Q: What does DFT-HSE06 give for LiH$_{2}$SeI [Pmma]?
A: The theoretical largest energy gap near the Fermi level is 4.078 eV and the theoretical HOMO-LUMO gap is 4.078 eV.

Q: What does r²SCAN+rVV10 give for P substituting for O in K2H6PbO6 [R-3] (1 in 24)?
A: The theoretical largest energy gap near the Fermi level is 1.523 eV and the theoretical HOMO-LUMO gap is 1.523 eV.

Task: estimate the DFT-PBEsol result for a (101) slab of RuW$_{4}$V$_{5}$ [P4/mmm] (8.9-Å-thick slab).
Answer: surface energy per unit area 3.7 J/m²

Q: What does DFT-r2SCAN give for the point defect Nb$_{\mathrm{Ta}}$ in TaTl$_{3}$S$_{4}$ [I-43m] (on 1 of 4 sublattice sites)?
A: The lattice constant a is 7.740 angstrom, the mean distance between the dopant and its 4 nearest neighbours is 2.283 angstrom and the volumetric strain based on volume per atom is -0.223 %.

Q: What does DFT-r2SCAN give for the point defect Pt$_{\mathrm{Ir}}$ in Ir$_{2}$MnTa [P4/mmm] (on 1 of 16 sublattice sites)?
A: The DOS within ~0.4 eV of E$_{F}$ is 0.563 states/eV per atom, the near-E$_{F}$ spin polarization is -25.78 %, the total spin magnetic moment of the cell is 28.88 μ_B and the largest on-site spin moment is 3.705 μ_B.

Q: What does DFT-PBEsol give for La$_{6}$SbBi$_{5}$ [C2/m]?
A: The DOS within ~0.4 eV of E$_{F}$ is 0.220 states/eV per atom.

Q: What does DFT-PBEsol give for WSiO4 [I41md]?
A: The E$_{form}$ is -2.2 eV per atom.

Q: What does DFT-PBEsol give for Mo$_{2}$WTa [Immm] (remark: without LO-TO splitting)?
A: The top zone-centre optical mode is 243 1/cm.

Task: estimate the DFT-PBEsol result for ScCaSe$_{2}$ [P4/nmm].
Answer: mean atomic volume 22 A^3/atom

Q: What does DD-r²SCANH give for the point defect Ni$_{\mathrm{Rh}}$ in RhAcH$_{6}$ [R-3m] (on 1 of 4 sublattice sites) (remark: doubtful)?
A: The total spin magnetic moment of the cell is 0.250 μ_B and the largest on-site spin moment is 0.122 μ_B.

Q: What does DFT-r2SCAN give for a (100) slab of RhIrBaB$_{2}$ [I-4m2] (5.8-Å-thick slab)?
A: The surface energy per unit area is 1.6 J/m².

Q: What does DFT-PBEsol give for the (100) surface of Zr4NbN4 [I4/m] (10.6 Å film)?
A: The work function is 2.6 eV.